First-principles data

PBE0@PBE gives SnSi$_2$O$_6$ (C222, No. 21) a calculated band gap of 5.92 eV.